crystal	system	method	remark	log10 of an upper bound on the rate constant in s⁻¹ (300 °C, in 100 Pa of N2)
gas-phase reaction Ru(chd)(CO)3 → Ru(chd)(CO)2 + CO	chd: 1,3-cyclohexadiene	a collision-limit estimate on CCSD(T)//PBE0-D3(BJ) with Lindemann falloff	not checked against measurements	3.7
gas-phase reaction AlH(CH3)F → AlHF + CH3	-	a collision-limit estimate on r²SCAN-D4//PBE0-D3(BJ) with Lindemann falloff	not checked against measurements	-12.7
the gas-phase reaction SiBr2I2 → SiBr2I + I	-	a collision-limit estimate on ωB97M-V//PBE0-D3(BJ) with Lindemann falloff	not checked against measurements	-9.4
the gas-phase reaction Al(CH3CH(CH2)CH3)2(iPr-amd) → Al(CH3CH(CH2)CH3)(iPr-amd) + CH3CH(CH2)CH3	iPr-amd: N,N'-diisopropylacetamidinate	a collision-limit estimate on ωB97M-V//PBE0-D3(BJ) with Lindemann falloff	not checked against measurements	-11.5
gas-phase reaction IrH(PF3)4 → IrH(PF3)3 + PF3	-	a collision-limit estimate on ωB97M(2)//PBE0-D3(BJ) with Lindemann falloff	not checked against measurements	4.5
gas-phase reaction Si(CH3)3(N(C(CH3)(NCH(CH3)2))(CH(CH3)2)) → Si(CH3)3(N(C(CH3)(NCHCH3))(CH(CH3)2)) + CH3	-	a collision-limit estimate on PBE0-D3(BJ) with Lindemann falloff	not checked against measurements	-6.8
gas-phase reaction Al(N(CH3)2)2(iPr-amd) → Al(N(CH3)2)2 + iPr-amd	iPr-amd: N,N'-diisopropylacetamidinate	a collision-limit estimate on ωB97M(2)//PBE0-D3(BJ) with Lindemann falloff	not checked against measurements	-24.6
the gas-phase reaction O2 → 2 O	-	a collision-limit estimate on ωB97M-V//PBE0-D3(BJ) with Lindemann falloff	not checked against measurements; unsure, as CCSD(T) disagrees	-38.7
gas-phase reaction AlH(CH3)I → AlH(CH3) + I	-	a collision-limit estimate on ωB97M-V//PBE0-D3(BJ) with Lindemann falloff	not checked against measurements	-16.4
gas-phase reaction SiH3CH2CHCH2 → SiH3CHCHCH2 + H	-	a collision-limit estimate on ωB97M-V//PBE0-D3(BJ) with Lindemann falloff	not checked against measurements	-15.9
gas-phase reaction Ni(PF3)4 → Ni(PF3)3 + PF3	-	a collision-limit estimate on r²SCAN-D4//PBE0-D3(BJ) with Lindemann falloff	not checked against measurements	4.9
gas-phase reaction Al(iPr-amd)I2 → Al(CH3CH(CH3)NC(CH3)NCHCH3)I2 + CH3	iPr-amd: N,N'-diisopropylacetamidinate	a collision-limit estimate on ωB97M-V//PBE0-D3(BJ) with Lindemann falloff	not checked against measurements	-10.1
gas-phase reaction CH3NH2 → CH3 + NH2	-	a collision-limit estimate on ωB97M-V//PBE0-D3(BJ) with Lindemann falloff	not checked against measurements	-16.6
the gas-phase reaction Al(CH3)F2 → AlF2 + CH3	-	a collision-limit estimate on PBE0-D3(BJ) with Lindemann falloff	not checked against measurements	-14.0
gas-phase reaction Al(CH3CH(CH2)CH3)2(dmap) → Al(CH3NCH2CH(CH3)O)(CH3CH(CH2)CH3)2 + CH3	dmap: 1-dimethylamino-2-propoxide	a collision-limit estimate on ωB97M(2)//PBE0-D3(BJ) with Lindemann falloff	not checked against measurements	-10.5